Ba2MnO4 (space group I4/mmm), (001) surface, 13.1 Å film by r2SCAN (remark: not the ground state) => surface energy per unit area 0.36 J m-2
ordered Ga$_{0.8}$Al$_{0.2}$N (space group Imm2), B-for-Ga substitution (site 2 of 2), 25% B-doped by HISS => calculated maximum bandgap in the neighbourhood of the Fermi energy 4.979 eV, calculated energy of the lowest unoccupied state relative to the highest occupied state 4.979 eV; vs experiment: Ga0.8Al0.2N (alloy, P63mc): optical gap 3.88 eV (film, 298 K, n-type, on sapphire, transmission cut-off near 320 nm, optical transmission)
Si2CGe (space group Fmm2), (110) surface, 6.5 Å film by PBEsol => E$_{vac}$ − E$_{CBM}$ 4.64 eV
Y3FeAg (space group P21/m) by PBEsol => min. optical phonon freq. at Γ (imag. as negative) 39.76 cm-1
zinc diarsenide (space group Pna2$_{1}$) by r2SCAN => mass density 5.109 g/cm3, mean nearest-neighbour (NN) spacing 2.420 Å, lattice parameter a 9.682 Å, b-axis lattice constant 5.393 Å, lattice constant c 5.359 Å, average distance d$_{avg}$ from As to the 4 nearest atoms 2.448 Å; vs experiment: ZnAs2 (P21/c): density 5.08 g/cm³
Li4BaBi2 (space group R-3m), (11-20) surface, 12.1 Å film by LDA (remark: doubtful: it includes the strain energy of another functional's geometry) => surface energy per unit area 0.72 J m-2
Mg$_{2}$ScPd$_{2}$ (space group P$\bar{3}$m1) by HSE06 => density of states within about 0.4 eV of the Fermi energy 0.447 states/eV per atom
Fe5Ir6Ga (space group C2/m) by PBEsol (remark: not the ground state) => average distance d$_{avg}$ from Ir to the 12 nearest atoms 2.624 Å
HfNi2Si2 (space group I4/mmm), Fe substituting for Si, 1 in 10 by PBEsol+DMFT => maximum PM-phase persistent d-shell moment 1.518 μB, maximum short-time (τ = 0) d-shell moment 2.226 μB
Mn$_{5}$Ge$_{3}$ (space group Im$\bar{3}$m) by LDA (remark: doubtful: it includes the strain energy of another functional's geometry) => ΔE$_{f}$ 0.00 eV per atom
AgCuF$_{3}$ (space group Pnma) by HSE06 (remark: doubtful: the cells may differ in a second way, such as a distortion that only some of them made, so their differences needn't come from the stated change) => calculated electronic band gap 2.88 eV
Sc$_{4}$PdNi$_{2}$Zn (space group R$\bar{3}$m), (10$\bar{1}$0) surface plane, 6.5 Å slab by HSEsol => electron work function 3.43 eV
Sc$_{2}$OS$_{2}$ (space group P4/nmm) by r2SCAN+D3(BJ) => density of states within about 0.4 eV of the Fermi energy 0.172 states/eV per atom
Ba3Ta2O8 (space group R-3m), Zr substituting for Ta, 1 in 4 by HSE06 (remark: doubtful: it includes the strain energy of another functional's geometry) => ΔE$_{sub}$ 3.29 eV
Pd$_{8}$AuIn$_{2}$ (space group C2/m), (001) surface plane, 12.1 Å slab by HSE06 => electron work function 4.40 eV
Hf$_{5}$NbFe$_{4}$ (space group P4/mmm), (110) surface plane, 6.6 Å slab by PBEsol => density of states within about 0.2 eV of the Fermi energy 1.058 states/eV per atom, spin polarization P close to the Fermi level -32.64 %, highest spin magnetic moment among all atomic sites 0.968 μB